When SrIn₄ (I4/mmm, #139) (wavelength: 633, thickness: 10) is calculated with DFT-PBEsol, the least plasma energy over polarisations is 2.74 eV, the reflectance at 633 nm is 62 %, the plasmonic quality −ε1/ε2 at 633 nm is 0.07, the lightness L* is 85, the redness a* is -2 and the yellowness b* is -4.